Simulation summary

H-Si(111) surface with each top Si atom singly terminated, etch step (*Si)SiI3 + HCl(g) → *SiH + SiI3Cl(g) (HCl breaking the last Si-Si back bond), 1.15 nm² slab model; HSE06-D3(BJ)//r2SCAN+rVV10 (remark: its k-points omit Γ, so the gap may be too wide); E_LUMO of the reacted slab (E_vac = 0, any gas product removed) -3.42 eV